Simulation summary

r2SCAN gives PbHf2 (P6_3/mmc) an energy of formation of -0.1 eV per atom.
r²SCAN+rVV10 gives Zr2Hf2RbN5 (R-3m) an energy of formation of -1.8 eV per atom.
r2SCAN predicts that AlGaMo4B4 (P2/c) has an energy of formation of -0.4 eV per atom.
r²SCANh predicts that WNb10PdSr8Tl4O40 (P4/m) has an energy of formation of -2.8 eV per atom.
r²SCAN+rVV10 predicts that Cu2CaBa2Si2 (R-3m) (ISPIN = 1) has an energy of formation of -0.4 eV per atom.
r2SCAN predicts that ThY2O4ClF (P-3m1) has an energy of formation of -3.9 eV per atom.
r2SCAN predicts that Cu2Pt3Mg (Cmmm) has an energy of formation of -0.4 eV per atom.
r²SCANh gives Cd30RaSeS30 (R-3) an energy of formation of -0.8 eV per atom.
r2SCAN predicts that WV12N3 (R-3) has an energy of formation of -0.6 eV per atom.
r2SCAN gives GaInF4 (Cc) an energy of formation of -2.6 eV per atom.
r2SCAN gives PdDySb (Pnma) an energy of formation of -1.2 eV per atom.
r2SCAN gives BaBeO2 (I-42d) an energy of formation of -2.7 eV per atom.
HSE06 predicts that TiZnCu2S4 (I-42m) has an energy of formation of -0.9 eV per atom.
PBEsol gives Hf20SrS12 (P2/m) an energy of formation of -1.2 eV per atom.
HSE06 predicts that K15Ga7Al8O28NH2F3 (P1) has an energy of formation of -2.3 eV per atom.
r2SCAN gives Zr3CN2 (P-3m1) an energy of formation of -1.7 eV per atom.